orthorhombic MgMnSnO₄ (magnesium manganese tin oxide) in No. 74
functional: r2SCAN+U
vibrational Helmholtz energy A_vib at 50 K: 65 meV atom⁻¹
vibrational Helmholtz energy A_vib at 100 K: 64 meV atom⁻¹
vibrational Helmholtz energy A_vib at 200 K: 57 meV atom⁻¹
vibrational Helmholtz energy A_vib at 298 K: 41 meV atom⁻¹
vibrational Helmholtz energy A_vib at 600 K: -41 meV atom⁻¹
vibrational Helmholtz energy A_vib at 1000 K: -206 meV atom⁻¹

orthorhombic CuVO₄ (copper vanadium oxide) in No. 74
functional: r2SCAN+rVV10
vibrational Helmholtz energy A_vib at 50 K: 76 meV atom⁻¹
vibrational Helmholtz energy A_vib at 100 K: 75 meV atom⁻¹
vibrational Helmholtz energy A_vib at 200 K: 67 meV atom⁻¹
vibrational Helmholtz energy A_vib at 298 K: 52 meV atom⁻¹
vibrational Helmholtz energy A_vib at 600 K: -26 meV atom⁻¹
vibrational Helmholtz energy A_vib at 1000 K: -184 meV atom⁻¹

orthorhombic AgPdCrO₄ (silver palladium chromium oxide) in No. 74
functional: r2SCAN+U
vibrational Helmholtz energy A_vib at 50 K: 67 meV atom⁻¹
vibrational Helmholtz energy A_vib at 100 K: 65 meV atom⁻¹
vibrational Helmholtz energy A_vib at 200 K: 56 meV atom⁻¹
vibrational Helmholtz energy A_vib at 298 K: 40 meV atom⁻¹
vibrational Helmholtz energy A_vib at 600 K: -46 meV atom⁻¹
vibrational Helmholtz energy A_vib at 1000 K: -215 meV atom⁻¹

GaTiSbO6 in P42nm
functional: r²SCAN
vibrational Helmholtz energy A_vib at 50 K: 74 meV atom⁻¹
vibrational Helmholtz energy A_vib at 100 K: 73 meV atom⁻¹
vibrational Helmholtz energy A_vib at 200 K: 67 meV atom⁻¹
vibrational Helmholtz energy A_vib at 298 K: 54 meV atom⁻¹
vibrational Helmholtz energy A_vib at 600 K: -21 meV atom⁻¹
vibrational Helmholtz energy A_vib at 1000 K: -175 meV atom⁻¹

monoclinic Ga₂CuAgTe₂Se₂ in No. 5
functional: r2SCAN+rVV10
vibrational Helmholtz energy A_vib at 50 K: 24 meV atom⁻¹
vibrational Helmholtz energy A_vib at 100 K: 17 meV atom⁻¹
vibrational Helmholtz energy A_vib at 200 K: -8 meV atom⁻¹
vibrational Helmholtz energy A_vib at 298 K: -45 meV atom⁻¹
vibrational Helmholtz energy A_vib at 600 K: -201 meV atom⁻¹
vibrational Helmholtz energy A_vib at 1000 K: -468 meV atom⁻¹

Mn2CrO4 in C2/c
functional: r2SCAN+U
vibrational Helmholtz energy A_vib at 50 K: 69 meV atom⁻¹
vibrational Helmholtz energy A_vib at 100 K: 68 meV atom⁻¹
vibrational Helmholtz energy A_vib at 200 K: 61 meV atom⁻¹
vibrational Helmholtz energy A_vib at 298 K: 48 meV atom⁻¹
vibrational Helmholtz energy A_vib at 600 K: -31 meV atom⁻¹
vibrational Helmholtz energy A_vib at 1000 K: -189 meV atom⁻¹

α-MnS
functional: r²SCAN
vibrational Helmholtz energy A_vib at 50 K: 32 meV atom⁻¹
vibrational Helmholtz energy A_vib at 100 K: 29 meV atom⁻¹
vibrational Helmholtz energy A_vib at 200 K: 11 meV atom⁻¹
vibrational Helmholtz energy A_vib at 298 K: -17 meV atom⁻¹
vibrational Helmholtz energy A_vib at 600 K: -147 meV atom⁻¹
vibrational Helmholtz energy A_vib at 1000 K: -379 meV atom⁻¹

monoclinic Zn₃Ta₂O₈ (zinc tantalum oxide) in No. 15
functional: r²SCAN
vibrational Helmholtz energy A_vib at 50 K: 66 meV atom⁻¹
vibrational Helmholtz energy A_vib at 100 K: 64 meV atom⁻¹
vibrational Helmholtz energy A_vib at 200 K: 53 meV atom⁻¹
vibrational Helmholtz energy A_vib at 298 K: 36 meV atom⁻¹
vibrational Helmholtz energy A_vib at 600 K: -55 meV atom⁻¹
vibrational Helmholtz energy A_vib at 1000 K: -231 meV atom⁻¹